The band of the bend of OH bonded to two Hf (mixed with the wag of OH2 bonded to Hf; bend of OH bonded to Hf; the lower in wavenumber of 2 such; 5 modes per cell) on hydroxylated (1̄11) surface of monoclinic HfO₂ with 2.3 terminal OH/nm², 2.3 bridging OH/nm² and 2.3 H₂O/nm² (simulation cell of 1.3 nm²) was studied in r2SCAN+rVV10 (remark: such values missed their lab check in r2SCAN+rVV10), where its intensity-weighted band center in the harmonic approximation equals 762 cm-1 and its harmonic wavenumber after deuteration (H → D) equals 573 cm-1.
Within r2SCAN+rVV10, the band of the antisymmetric deformation of GeH3 bonded to Ge (2 modes per cell) at the reacting site before the step GeH3* → GeH* + H2(g) (at the two atoms of one dimer (Ge-GeH3 and Ge-H)) on otherwise hydrogen-saturated 2×1 silicon (001) surface (simulation cell of 2.4 nm²) is found to have an intensity-weighted band center in the harmonic approximation of 877 cm-1 and a harmonic wavenumber after deuteration (H → D) of 623 cm-1.
Within r2SCAN+rVV10, a gain peak (mostly the O-H stretch of OH bonded to three Ru) in the infrared difference spectrum (after less before, reacting groups only, field normal to the surface, 20 cm-1 line width) of the step H2O → OH* + H* (H2O dissociates at a bond to H) on clean Ru(0001) surface (simulation cell of 1.0 nm²) (remark: such values missed their lab check in r2SCAN+rVV10; the product may have lower forms) is found to have a harmonic frequency of 3760 cm-1.
Within PBEsol at r2SCAN's lattice, the complex formed by interstitial C and a Mg atom occupying a Si lattice site in 4H-CSi (P6₃mc, no. 186) (4H polytype, charge 0, C1 symmetry, local vibrational mode: the 2nd highest of 2, an asymmetric Si-C-Si stretch, in a phonon gap) (remark: its lab check passed, but had no case like this; the structure may be metastable in r2SCAN) is found to have a harmonic vibrational frequency of 697 cm-1.
The band of the wag of SiH2 bonded to two O (mixed with the Si-O stretch of OH bonded to Si; one mode per cell) at the reacting site after the step O-SiH3* + H2O → O-SiH2(OH)* + H2 (earlier: SiH3(NiPr2) binds at O-H and loses NiPr2 as HNiPr2) on α-cristobalite SiO₂(101) surface with 4.9 single silanol groups per nm² (simulation cell of 1.6 nm²) was studied in PBEsol (remark: such values missed their lab check in r2SCAN+rVV10; the product may have lower forms), where its harmonic frequency equals 892 cm-1.
The band of the N-H stretch of hydrogen-bonded NH bonded to two Si (the higher in wavenumber of 2 such; one mode per cell) at the reacting site after the step N-H* + SiMe3Cl → N-SiMe2Cl* + CH4 on β-phase Si₃N₄ (0001) surface with areal densities of 6.0 NH₂/nm² and 6.0 NH/nm² (simulation cell of 1.5 nm²) was studied in r2SCAN+rVV10 (remark: such values missed their lab check in r2SCAN+rVV10; the product may have lower forms), where its harmonic frequency equals 3319 cm-1 and its harmonic wavenumber after deuteration (H → D) equals 2425 cm-1.
The band of the bend of OH bonded to two Zr (the lower in wavenumber of 2 such; 3 modes per cell) on hydroxylated (1̄11)-oriented monoclinic ZrO₂ surface with 4.5 × 10¹⁴ bridging OH/cm² (simulation cell of 1.3 nm²) was studied in PBEsol (remark: such values missed their lab check in r2SCAN+rVV10), where its intensity-weighted band center in the harmonic approximation equals 704 cm-1.
The band of the bend of OH bonded to three In (the higher in wavenumber of 2 such; 3 modes per cell) on bixbyite In₂O₃(111) hydroxylated to 3.4 bridging OH groups per nm² (simulation cell of 1.8 nm²) was studied in rev-vdW-DF2 (remark: such values missed their lab check in r2SCAN+rVV10), where its intensity-weighted band center in the harmonic approximation equals 638 cm-1.
Within ωB97X-D3(BJ), gaseous Ru(NH2) (name: amidoruthenium) is found to have a harmonic vibrational wavenumber (mode 1 of 6, in increasing order) of 129 cm-1, a harmonic vibrational wavenumber (mode 2 of 6, in increasing order) of 634 cm-1, a harmonic vibrational wavenumber (mode 3 of 6, in increasing order) of 658 cm-1, a harmonic vibrational wavenumber (mode 4 of 6, in increasing order) of 1568 cm-1, a harmonic vibrational wavenumber (mode 5 of 6, in increasing order) of 3564 cm-1 and a harmonic vibrational wavenumber (mode 6 of 6, in increasing order) of 3658 cm-1.
gaseous B(OH2)⁻ (singlet, in loosely held pieces, anion of: aquaboron) was studied in ωB97X-D3(BJ), where its harmonic vibrational wavenumber (mode 1 of 6, in increasing order) equals 78 cm-1, its harmonic vibrational wavenumber (mode 2 of 6, in increasing order) equals 235 cm-1, its harmonic vibrational wavenumber (mode 3 of 6, in increasing order) equals 528 cm-1, its harmonic vibrational wavenumber (mode 4 of 6, in increasing order) equals 541 cm-1, its harmonic vibrational wavenumber (mode 5 of 6, in increasing order) equals 1752 cm-1 and its harmonic vibrational wavenumber (mode 6 of 6, in increasing order) equals 4271 cm-1.
The band of the symmetric C-H stretch of CH3 bonded to C (2 modes per cell) at the reacting site after the step O-H* + Hf(MeCp)2Me(OMe) → O-Hf(MeCp)2(OMe)* + CH4 on hydroxylated α-Al₂O₃(0001) (15.3 bridging OH/nm²) (simulation cell of 1.4 nm²) was studied in PBEsol (remark: such values missed their lab check in r2SCAN+rVV10; the product may have lower forms), where its intensity-weighted band center in the harmonic approximation equals 2929 cm-1.
Within PBEsol, the band of the Si-H stretch of SiH3 bonded to Si (the higher in wavenumber of 2 such; one mode per cell) at the reacting site after the step Si2H6(g) → Si2H5* + H* (at neighbouring atoms of two dimers in one row (bare Ge and bare Ge)) on clean Ge(001)-(2×1) surface (simulation cell of 2.6 nm²) (remark: the product may have lower forms) is found to have a harmonic frequency of 2121 cm-1.